harmonic transition-state theory on optB88-vdW//rev-vdW-DF2 run on Ru(C₂H₅)(CO)* → Ru(CO)* + C₂H₅* on Ru(0001) (remark: the same calculation in rev-vdW-DF2 missed its lab check on barriers) finished: log10 of the forward rate constant in s⁻¹ (200 °C) = 7.5, log10 of the forward rate constant in s⁻¹ (300 °C) = 8.5, log10 of the forward rate constant in s⁻¹ (400 °C) = 9.2, log10 of the backward rate constant in s⁻¹ (300 °C, per site at unit coverages) = 10.5
harmonic transition-state theory on RPBE//rev-vdW-DF2 run on reaction Mo((CH3)3CN)2Cl2* + O* → Mo(CH3C(CH2)(CH3)N)((CH3)3CN)Cl2* + OH* on Mo(110) finished: log10 of the forward rate constant in s⁻¹ (200 °C, per site at unit coverages) = -7.2, log10 of the forward rate constant in s⁻¹ (300 °C, per site at unit coverages) = -3.9, log10 of the forward rate constant in s⁻¹ (400 °C, per site at unit coverages) = -1.5, log10 of the backward rate constant in s⁻¹ (300 °C, per site at unit coverages) = 5.6